Calculated properties

According to ωB97X-D3(BJ), gaseous PdOBr⁻ (triplet, anion of: bromooxopalladium) has a Pd-O distance of 1.806 Å, a Pd-Br distance of 2.438 Å and a Br-Pd-O angle of 180 degrees.